Computed values

* non-crystalline HfSiO4, reaction Si-O + HBr → Si-Br + H-O of one molecule with one Si-O bond, lowest found in a search over such bonds: PBE0-D3(BJ) on r²SCAN+rVV10 geometries (remark: barely checked against measurements; a learned potential made the glass; probably about 0.2 eV too low, to judge by coupled cluster on molecules; the search is unsure in glasses with a metal; the molecule may have easier ways to react; the attacked bond doesn't fully break; a higher saddle may lie on the way) transition-state energy relative to the gas-phase molecule and pristine glass 0.26 eV
* bixbyite Y2O3, pair made of Si on the Y site and an O vacancy, charge +3, on the Y site with 6 O at 2.25 to 2.33 Å, atom: Si with 4 O at 1.67 to 1.69 Å, part of the defect: r²SCAN ΔSCF (remark: such values missed their lab check; the frozen core may make Si's shifts 10 to 20% too large) ΔE_B(Si 2p) relative to Si_Y (q = +1) 0.48 eV, initial-state Si 2p binding-energy shift with respect to the Si_Y defect with charge +1 0.45 eV, Si 2p XPS shift due to final-state effects (referenced to silicon substituting for yttrium in the +1 charge state) 0.03 eV
* In-Ga-O in the amorphous phase (In:Ga at. ratio 2:1), Ga atom (bonded to 4 O at 1.85 to 1.91 Å), defect-free, quenched sample 5: HSE06 on r²SCAN geometries (remark: such values missed their lab check; a learned potential made the glass) ⁷¹Ga C_Q -17.2 MHz
* zinc-blende GaP, native P interstitial, net spin 0 μB at charge +1 and 1 μB at charge 0, in a metastable form at charge +1: DFT-r2SCAN (remark: other motions may carry the capture; such barriers missed their lab check, and real ones can be far lower) nonradiative electron capture barrier in the Marcus approximation, charge state +1 before capture 2.38 eV
* cubic In2O3 (Ia-3) doped with 1.9×10²¹ cm⁻³ P (6.25% of the In sites), periodic array of neutral dopants, site beside 6 O, at the undoped r2SCAN lattice, site symmetry 2, no spin-orbit coupling: LAK on r²SCAN geometries (remark: not checked against measurements; the host is distorted throughout the cell) Fermi level position above the conduction band edge of the undoped host in the rigid-band approximation (RBA) at the same electron count 2.274 eV, g(E_F) of the undoped host in the rigid-band model at equal electron concentration 3.8e+21 per eV per cm³
* Si(100)-(2×1) with every dimer capped by one OH and one H, the OH groups aligned on one side of the row, Nb atom (bonded to 5 Cl, and to O of the surface) of intact adsorbed NbCl5, coverage 0.85 per nm²: r²SCAN ΔSCF on r²SCAN+rVV10 geometries (remark: not checked against measurements; the surface is metastable, as it has a lower form; less sure, as electrons probably drifted into a level that the hole pulls down; less sure for a transition metal in a compound) Nb 3d5/2 BE shift from Nb with 5 bonded Cl neighbors in NbCl5 vapor -3.41 eV, screening term in ΔE_B(Nb 3d5/2) relative to Nb bound to 5 Cl in NbCl5(g) -2.79 eV
* α-Al2O3, pair made of La on the Al site and an interstitial Cu atom, charge +3, spin 1, about C1 symmetry, nucleus: La with 9 O at 2.12 to 2.89 Å, part of the defect, 4.09 Å from the atom with the most spin: DFT-HSE06 Voronoi atomic spin population ρ 0.003 electrons, l = 1 component of the spin population in the atom's PAW sphere 0.002 electrons
* NbSi2 in No. 180, vacancy-mediated Ag diffusion, on Nb's site, paired with a vacancy of Nb: optB86b-vdW on r²SCAN geometries (remark: the same calculation in r2SCAN missed its lab check; an upper bound) E_a for diffusion at constant c_v 4.45 eV